GeSiN2O (P2_1), (100) face, film thickness 9.6 Å by GGA-PBE (remark: doubtful: it includes the strain energy of another functional's geometry) => specific surface energy 1.6 J/m^2